yellow InCl was studied in B3LYP (remark: it relaxed far from the starting structure), where its calculated E_gap equals 3.68 eV.